Simulation summary

We ran HISS on a missing Si atom (V$_{\mathrm{Si}}$) in hafnon (HfO$_{4}$Si) (net spin moment: 4 μB for charge +2, 3 μB for charge +1, metastable defect configuration for charge +1) (remark: the same atoms are lower as another defect; such values missed their lab check) and found that its energy released on relaxing charge state +2 from the equilibrium geometry of charge state +1 to its own is 1.47 eV, its Huang–Rhys factor for lattice relaxation after the charge-state change +1 → +2, evaluated in charge state +2 is 43, its ħΩ (charge +2, +2/+1 configuration coordinate) is 29 meV, its energy released on relaxing charge state +1 from the equilibrium geometry of charge state +2 to its own is 1.49 eV, its Huang–Rhys factor for lattice relaxation after the charge-state change +2 → +1, evaluated in charge state +1 is 40 and its ħΩ (charge +1, +2/+1 configuration coordinate) is 32 meV.
When the NH$_{3}$-promoted aqueous hydrolysis of the Si-Si bond of SiH(SiH$_{3}$)$_{2}$-SiH$_{3}$ (Si cluster model) (extra explicit waters: 3, etchant: 1 M, mechanism: associative) is calculated with PBE0-D3(BJ)/SMD//B3LYP-D4 (remark: this method missed its lab check; the change with temperature is unreliable), the common logarithm of the transition-state theory (TST) rate per bond per second in 1 molar etchant at 80 °C is -3.4.